First-principles data

1. BeSnP₂ in I4̄2d: HSE06 + spin-orbit coupling carrier concentration n = p in the undoped material at 900 K 3.4e+15 cm⁻³
2. PtAu2F6 in P21/c: HSE06 + spin-orbit coupling carrier concentration n = p in the undoped material at 900 K 5.4e+16 cm⁻³
3. KSnAs in P6₃mc: HSE06 + spin-orbit coupling carrier concentration n = p in the undoped material at 600 K 3e+15 cm⁻³, carrier concentration n = p in the undoped material at 900 K 1.3e+17 cm⁻³
4. SrCu₄Sn₂ in I4/mcm: r2SCAN + spin-orbit coupling (remark: The undoped crystal's own electrons and holes change the coefficient by 10 μV/K or more up to 10²¹ per cm³ at 300 K, up to 10²¹ at 600 K and up to 10²¹ at 900 K, and the second set's often at heavier doping and lower temperature too. Those values, of which some even have their sign reversed, hang on the overlap, and on giving electrons and holes the same relaxation time. r2SCAN can close a real gap) carrier concentration n = p in the undoped material at 300 K 2.5e+21 cm⁻³, carrier concentration n = p in the undoped material at 600 K 2.5e+21 cm⁻³, carrier concentration n = p in the undoped material at 900 K 2.6e+21 cm⁻³
5. InAlTe₂ in I4/mcm: HSE06 + spin-orbit coupling carrier concentration n = p in the undoped material at 300 K 2.7e+17 cm⁻³, carrier concentration n = p in the undoped material at 600 K 4.4e+18 cm⁻³, carrier concentration n = p in the undoped material at 900 K 1.5e+19 cm⁻³
6. digallium pentatelluride in I4/m: r2SCAN + spin-orbit coupling (remark: The undoped crystal's own electrons and holes change the coefficient by 10 μV/K or more up to 10¹⁸ per cm³ at 900 K, and the second set's often at heavier doping and lower temperature too. Those values hang on the gap, and on giving electrons and holes the same relaxation time. r2SCAN usually makes a gap too narrow. HSE06 gives these bands a gap of 1.44 eV) carrier concentration n = p in the undoped material at 600 K 2.1e+15 cm⁻³, carrier concentration n = p in the undoped material at 900 K 1.8e+17 cm⁻³
7. tetragonal tin(II) oxide: r2SCAN + spin-orbit coupling (remark: The undoped crystal's own electrons and holes change the coefficient by 10 μV/K or more up to 10²⁰ per cm³ at 300 K, up to 10²⁰ at 600 K and up to 10²⁰ at 900 K, and the second set's often at heavier doping and lower temperature too. Those values, of which some even have their sign reversed, hang on the gap, and on giving electrons and holes the same relaxation time. r2SCAN usually makes a gap too narrow. HSE06 gives these bands a gap of 0.27 eV) carrier concentration n = p in the undoped material at 300 K 9.3e+18 cm⁻³, carrier concentration n = p in the undoped material at 600 K 3.3e+19 cm⁻³, carrier concentration n = p in the undoped material at 900 K 6.3e+19 cm⁻³
8. Zr2Pd2InSb in I-42d: HSE06 + spin-orbit coupling carrier concentration n = p in the undoped material at 300 K 1.9e+14 cm⁻³, carrier concentration n = p in the undoped material at 600 K 3.2e+17 cm⁻³, carrier concentration n = p in the undoped material at 900 K 5.1e+18 cm⁻³
9. Cu₂HgSnTeS₃ in Cm: HSE06 + spin-orbit coupling carrier concentration n = p in the undoped material at 300 K 1.6e+14 cm⁻³, carrier concentration n = p in the undoped material at 600 K 8.7e+16 cm⁻³, carrier concentration n = p in the undoped material at 900 K 1.1e+18 cm⁻³
10. ZrNiSi in Pnma: r2SCAN + spin-orbit coupling (remark: The undoped crystal's own electrons and holes change the coefficient by 10 μV/K or more up to 10²¹ per cm³ at 300 K, up to 10²¹ at 600 K and up to 10²¹ at 900 K, and the second set's often at heavier doping and lower temperature too. Those values, of which some even have their sign reversed, hang on the overlap, and on giving electrons and holes the same relaxation time. HSE06 gives these bands no gap) carrier concentration n = p in the undoped material at 300 K 2.6e+20 cm⁻³, carrier concentration n = p in the undoped material at 600 K 4.7e+20 cm⁻³, carrier concentration n = p in the undoped material at 900 K 8.5e+20 cm⁻³
11. palladium phosphide sulfide in Pbcn: HSE06 + spin-orbit coupling carrier concentration n = p in the undoped material at 900 K 8.3e+15 cm⁻³
12. NiN₂Se₂ in C2/m: r2SCAN + spin-orbit coupling (remark: The undoped crystal's own electrons and holes change the coefficient by 10 μV/K or more up to 10²⁰ per cm³ at 300 K, up to 10²⁰ at 600 K and up to 10²⁰ at 900 K, and the second set's often at heavier doping and lower temperature too. Those values, of which some even have their sign reversed, hang on the gap, and on giving electrons and holes the same relaxation time. r2SCAN usually makes a gap too narrow. HSE06 gives these bands a gap of 0.30 eV) carrier concentration n = p in the undoped material at 300 K 3.6e+19 cm⁻³, carrier concentration n = p in the undoped material at 600 K 1.2e+20 cm⁻³, carrier concentration n = p in the undoped material at 900 K 2.3e+20 cm⁻³
13. AgCd2AlTe4 in I-42m: r2SCAN + spin-orbit coupling carrier concentration n = p in the undoped material at 900 K 9e+15 cm⁻³
14. HfTi₂Ni₄As₄ in Pm: HSE06 + spin-orbit coupling carrier concentration n = p in the undoped material at 300 K 2.5e+20 cm⁻³, carrier concentration n = p in the undoped material at 600 K 3.3e+20 cm⁻³, carrier concentration n = p in the undoped material at 900 K 4.8e+20 cm⁻³
15. MgHg₄Te₅ in I4̄m2: r2SCAN + spin-orbit coupling (remark: The undoped crystal's own electrons and holes change the coefficient by 10 μV/K or more up to 10¹⁹ per cm³ at 300 K, up to 10¹⁹ at 600 K and up to 10²⁰ at 900 K, and the second set's often at heavier doping and lower temperature too. Those values, of which some even have their sign reversed, hang on the gap, and on giving electrons and holes the same relaxation time. r2SCAN usually makes a gap too narrow. HSE06 gives these bands a gap of 0.22 eV) carrier concentration n = p in the undoped material at 300 K 6.5e+17 cm⁻³, carrier concentration n = p in the undoped material at 600 K 2.9e+18 cm⁻³, carrier concentration n = p in the undoped material at 900 K 7.2e+18 cm⁻³
16. löllingite-type ruthenium diarsenide: HSE06 + spin-orbit coupling carrier concentration n = p in the undoped material at 600 K 7.2e+15 cm⁻³, carrier concentration n = p in the undoped material at 900 K 3.9e+17 cm⁻³